Calculated properties

When CsFeO2 (Ima2) (double counting: following, kelvin: 600) is calculated with PBEsol+DMFT at 600 K, the magnetic ions' share of the states at the poorer edge of the gap by DMFT, taken as 0 if there is no gap or a wide band sets it is 43 %. We ran PBE on Hf2SbS5Br (P1) and found that its computed least direct gap is 1.22 eV. When calcium magnesium nitride (P-3m1) is calculated with HSE06, the formation energy is -0.8 eV/atom. We ran r2SCAN on Na2Rh9Tl2Pb6 (P6/mmm) and found that its density is 11.53 g/cm³, its energy above competing phases is -4 meV/atom, its cohesive energy is 3.93 eV/atom and its states at Fermi level is 0.46 per eV per atom.